According to G0W0@HSE06, Ag2SnTe2Se [Cmc21, No. 36] (start: HSE06) has a minimum direct G0W0 band gap (HSE06 starting point) of 0.66 eV and a G0W0 offset of the lowest direct gap above the band gap (HSE06 starting point) of 0.00 eV. According to G0W0@HSE06, TlAg23S8F8 [P1] (start: HSE06) has a minimum direct G0W0 band gap (HSE06 starting point) of 1.94 eV and a G0W0 offset of the lowest direct gap above the band gap (HSE06 starting point) of 0.24 eV. At the G0W0@HSE06 level, AgCd2GaO4 [I-42m, No. 121] (start: HSE06) shows a minimum direct G0W0 band gap (HSE06 starting point) of 1.89 eV and a G0W0 offset of the lowest direct gap above the band gap (HSE06 starting point) of 0.18 eV. Measurements on LaAlO3 (R-3c) find a band gap of 5.6 eV (perovskite). At the G0W0@HSE06 level, rhombohedral LAO [R-3c, No. 167] (start: HSE06) shows a minimum direct G0W0 band gap (HSE06 starting point) of 6.41 eV and a G0W0 offset of the lowest direct gap above the band gap (HSE06 starting point) of 0.10 eV. According to G0W0@HSE06, Ag2BeSnTe4 [I-42m, No. 121] (start: HSE06) has a minimum direct G0W0 band gap (HSE06 starting point) of 0.64 eV and a G0W0 offset of the lowest direct gap above the band gap (HSE06 starting point) of 0.02 eV. According to G0W0@HSE06, Sb4Te3Se3 [Cm, No. 8] (start: HSE06) has a minimum direct G0W0 band gap (HSE06 starting point) of 0.37 eV and a G0W0 offset of the lowest direct gap above the band gap (HSE06 starting point) of 0.00 eV. According to G0W0@HSE06, Cs2Au2SnS4 [Fddd, No. 70] (start: HSE06) has a minimum direct G0W0 band gap (HSE06 starting point) of 3.93 eV and a G0W0 offset of the lowest direct gap above the band gap (HSE06 starting point) of 0.14 eV. According to G0W0@HSE06, Cd2Sn2SbAs3 [C2, No. 5] (start: HSE06) has a minimum direct G0W0 band gap (HSE06 starting point) of 0.18 eV and a G0W0 offset of the lowest direct gap above the band gap (HSE06 starting point) of 0.00 eV.